Computed values

Crystal & Space group & Case & Functional & Remark & Result \\
\hline
Hf$_2$ZrNbS$_8$ & Pm, no. 6 & 2D sheet, layer number N = 1 & LDA & - & density of states within about 0.2 eV of the Fermi level 0.351 states/eV per atom \\
YTi$_2$S$_4$I & P4/mmm, no. 123 & - & LDA & - & density of states within about 0.2 eV of the Fermi level 0.631 states/eV per atom \\
ZrRhAs (010) surface & Pnma, no. 62 & slab thickness = 5.9 Å & r²SCAN+D3(BJ)+SOC & - & density of states within about 0.2 eV of the Fermi level 0.555 states/eV per atom \\
InSn (110) surface & I4$_1$/amd, no. 141 & slab thickness = 6.9 Å & BEEF-vdW & - & density of states within about 0.2 eV of the Fermi level 0.406 states/eV per atom \\
BaMg2Ge2 & I4/mmm & (100) surface, 9.2 Å film & r²SCAN+SOC & doubtful & density of states within about 0.2 eV of the Fermi level 0.263 states/eV per atom \\
Ta$_5$Co (010) surface & Cmmm, no. 65 & slab thickness = 13.3 Å & r2SCAN & - & density of states within about 0.2 eV of the Fermi level 0.957 states/eV per atom \\
LaAg$_2$Zn$_2$ & - & (100)-oriented film, film thickness ~8 Å, plane indexed on the ordered lattice, Hg replacing the outermost Ag atoms & r2SCAN & doubtful & density of states within about 0.2 eV of the Fermi level 0.652 states/eV per atom \\
Te & Pm-3m & - & r²SCAN+D3(BJ)+SOC & - & density of states within about 0.2 eV of the Fermi level 0.540 states/eV per atom; mean Fermi velocity 15.00 10⁵ m/s \\
Sc3NiZn2 & P4/mmm & (110) surface, 6.8 Å film & HSE06 & - & density of states within about 0.2 eV of the Fermi level 0.654 states/eV per atom \\
Mg2LaPt2 & I4/mmm & - & N12 & - & density of states within about 0.2 eV of the Fermi level 0.472 states/eV per atom \\
TaPt & P4/nmm & (110) surface, 9.4 Å film & r2SCAN & - & density of states within about 0.2 eV of the Fermi level 0.743 states/eV per atom \\
FeNbGe$_2$ & P4/nmm, no. 129 & - & PBEsol & - & density of states within about 0.2 eV of the Fermi level 0.595 states/eV per atom; spin polarisation near the Fermi level -28.84 %; shear modulus (Hill average) 84.40 GPa; Young's modulus (Hill average) 216.0 GPa; elastic constant C11 244.0 GPa; elastic constant C12 155.6 GPa \\
HfTa$_2$Nb$_2$ & - & (0001)-oriented film, film thickness ~10 Å, plane indexed on the ordered lattice, V replacing the outermost Ta atoms & PBEsol & - & density of states within about 0.2 eV of the Fermi level 1.315 states/eV per atom; spin polarisation near the Fermi level -18.27 %; largest spin moment on one atom 1.424 μB \\
Y$_5$SnS$_4$ (001) surface & I4/m, no. 87 & slab thickness = 11.2 Å & PBEsol & - & density of states within about 0.2 eV of the Fermi level 0.325 states/eV per atom \\
Sr5Mg4Zn & P4/mmm & (101) surface, 4.0 Å film & PBEsol & - & density of states within about 0.2 eV of the Fermi level 1.270 states/eV per atom \\
AuNiSb (110) surface & F-43m, no. 216 & slab thickness = 10.6 Å & HISS+SOC & doubtful & density of states within about 0.2 eV of the Fermi level 0.441 states/eV per atom \\